DFT results

r2SCAN meta-GGA gives interstitial O near the interface of amorphous La2O3 on amorphous SiO2 (3.3 Å into the amorphous La2O3 from interface 1, bonded to 3 La + 1 O at charge 0, bonded to 4 La at charge -2) (remark: one site in one model; a metastable level in HSE06; the defect moves or rebonds away from this site; the same calculation in HSE06 missed its lab check) a transition level above valence band of amorphous La2O3 (0/-1) of 1.35 eV.